Calculated properties

At the harmonic transition-state theory on r²SCAN+rVV10//rev-vdW-DF2 level, the reaction Hf(NH3)Br4* → Hf(HBr)(NH2)Br3* on Hf/N-terminated HfN(100) (remark: the same calculation in rev-vdW-DF2 missed its lab check on barriers) shows a log10 of the forward rate constant in s⁻¹ (200 °C) of -4.0, a log10 of the forward rate constant in s⁻¹ (300 °C) of -1.1, a log10 of the forward rate constant in s⁻¹ (400 °C) of 1.0 and a log10 of the backward rate constant in s⁻¹ (300 °C) of 11.7.